Simulation summary

Mo₂NbS₈V in Cm
functional: r2SCAN+D3(BJ)
D(E) averaged from about 0.4 eV below to about 0.4 eV above EF: 0.499 states/eV per atom

ZrMoSeTe3 in P3m1, I substituting for Te (site 3 of 3), 1 in 12
functional: optB88-vdW
D(E) averaged from about 0.4 eV below to about 0.4 eV above EF: 0.439 states/eV per atom